DFT results

Ru2Al3 (space group I4/mmm), dissolved Mg, rich limits set by the pure elements or spontaneous vacancies, ignoring other compounds | PBEsol on r2SCAN geometries (remark: the same calculation in r2SCAN missed its lab check; this route is in doubt) | equilibrium activation energy Q for diffusion via Ru vacancies in the Ru-rich limit, measured from its lowest-energy site: 6.88 eV | equilibrium activation energy Q for diffusion via Al vacancies in the Ru-rich limit, measured from its lowest-energy site: 2.93 eV | equilibrium activation energy Q for diffusion via Ru vacancies in the Al-rich limit, measured from its lowest-energy site: 3.56 eV | equilibrium activation energy Q for diffusion via Al vacancies in the Al-rich limit, measured from its lowest-energy site: 5.20 eV